Calculated properties

With GLLB-SC, we obtain for SnCdO2 in Aem2 an electron effective mass m* of 0.98 m_0.

Calculations on MoSSe in P-3m1 with optB88-vdW yield a mean atomic volume of 19.9 A^3/atom.

With PBE, we obtain for Pt2Ge in P63/mmc (remark: doubtful) a formation energy per atom of -0.22 eV atom⁻¹.

Calculations on Cu4PtNi2Al in R-3m (at 6 GPa) with vdW-DF-cx yield a density of states N(E) averaged over approximately EF ± 0.2 eV of 0.493 states/eV per atom.

Calculations on Li2CuAlAs2 in R3m (at 10 GPa) with PBEsol yield a density of states N(E) averaged over approximately EF ± 0.2 eV of 0.084 states/eV per atom.

With r2SCAN, we obtain for Ag4STe in R-3m a formation energy per atom of -0.05 eV atom⁻¹.

Calculations on LuScSi2O7 in C2 with AM05 yield a directionally averaged hole effective mass (harmonic mean) of 2.598 m_0.

With PBE, we obtain for spinel Sn3N4 in Fd-3m an electron effective mass m* of 0.08 m_0.

Calculations on Ba2HfPbO6 in P4/mmm (+1.2% uniaxial strain along [001]) with PBEsol (remark: doubtful: the gap is so narrow that the bands may be crossed or inverted) yield a calculated direct gap Eg,dir of 0.467 eV.

With revPBE, we obtain for BaSrMg4As4 in P-3m1 an electron effective mass m* of 0.48 m_0.

Calculations on RbLuAsI in R3m with MACE-MPA-0 (machine-learned potential) yield a lowest optical phonon frequency at Γ (imaginary shown as negative) of 43.90 cm⁻¹.

Calculations on Ni3B in Pnma (ε_[010] = -1.2%, uniaxial) with PET-OMat-S (machine-learned potential) yield a total energy per atom referenced to zero strain of 0.831 meV per atom and a uniaxial tensile stress (negative in compression) of -2.397 GPa.